PBEsol+SOC predicts that Fe4IrCuGe2 (P-4m2) has a magnetic moment of 1.05 μB/atom. r2SCAN predicts that CrAu5 (Cmmm) (-3.6% uniaxial strain along [010]) has a magnetic moment of 0.73 μB/atom.